First-principles data

Within r²SCAN0, Ag2In2Te3Se (space group Pc) is found to have a calculated electronic band gap of 2.00 eV. Within HISS, Ag2Zn2AlGaSe6 (space group P1) is found to have a calculated electronic band gap of 1.71 eV.